Within r2SCAN meta-GGA, Er2Co3Ga9 in Cmcm, no. 63 is found to have an Er 5d orbital occupancy per atom of 2.4, an EF-referenced center of mass of the occupied Er 5d partial DOS of -2.86 eV, a Co 3d orbital occupancy per atom of 8.0, an EF-referenced center of mass of the occupied Co 3d partial DOS of -1.47 eV, a Ga 4s orbital occupancy per atom of 1.0 and an EF-referenced center of mass of the occupied Ga 4s partial DOS of -6.70 eV.